Task: estimate the rev-vdW-DF2 result for the transition-state structure for C diffusing into ZrSi2(021) (Si termination) (axes c < a < b, 1.6 C atoms/nm², between its most stable site on the surface and that up to 2.58 Å deep).
Answer: height h of C above the top atoms of the bare surface -0.02 Å, nearest-neighbor C–Si distance 1.82 Å, nearest-neighbor C–Zr distance 2.14 Å and Bader net atomic charge Q(C) -1.66 e